DFT results

According to PBEsol, MgAl2Se2S2 [C2] has a hole effective mass mh* harmonically averaged over directions of 1.097 m_0, a shear modulus (VRH average) of 19.18 GPa, a Young's modulus (Voigt–Reuss–Hill average) of 49.85 GPa, an ω_max(Γ) of the simulation cell of 458.8 cm-1, an excess enthalpy over a mechanical mixture of I4̄2m MgAl₂Se₄ and I4̄2m MgAl₂S₄ of 2.214 meV/atom and a Voigt-Reuss-Hill Poisson ratio ν_VRH of 0.299.